Compound & Case & Method & Remark & Areal density of contacts from the film's O to the electrode's Pd [per nm²] & Shortest length of contacts from the film's O to the electrode's Pd [Å] & Mean length of contacts from the film's O to the electrode's Pd [Å] & Areal density of contacts from the film's Hf to the electrode's Pd [per nm²] & Shortest length of contacts from the film's Hf to the electrode's Pd [Å] & Mean length of contacts from the film's Hf to the electrode's Pd [Å] \\
\hline
slab of Pca2_1 Hf0.5Zr0.5O2(111) in contact on both sides with the (111) surface of short-circuited palladium electrodes & 6 cation planes thick, ordered alloy, fcc Pd strained to fit the film, abrupt single-domain model, polarization counted from cubic fluorite, at the interface that the polarization points away from & r2SCAN+rVV10 & not checked against measurements & 6.6 & 1.99 & 2.10 & 15.5 & 3.02 & 3.45 \\